Calculated properties

zinc-blende GaAs [F-43m], Ga on As's site next to S on As's site, charge +1, spin 1, about Cs symmetry, nucleus: As with 4 Ga at 2.45 to 2.47 Å, 4.01 Å from the atom with the most spin, mean of 2 alike
functional: PBEsol on HSE06 geometries
remark: the ground state is unsure
⁷⁵As nuclear quadrupole coupling constant: 14.3 MHz
atomic spin population (Voronoi partitioning): 0.061 electrons

wurtzite GaN [P6₃mc], arsenic-hydrogen pair (As_N–Hᵢ), charge 0, spin 1/2, about Cs symmetry, nucleus: As with 4 Ga at 2.27 to 2.30 Å, part of the defect, 3.21 Å from the atom with the most spin
functional: DD-PBE0 on HSE06 geometries
remark: this charge is never the stable one; the sign means little, as η is near 1
⁷⁵As nuclear quadrupole coupling constant: 14.3 MHz